Computed values

monoclinic RuV [P2/m] / r2SCAN + spin-orbit coupling / magnetocrystalline anisotropy K 0.088 MJ/m³ / MAE 0.022 meV per magnetic atom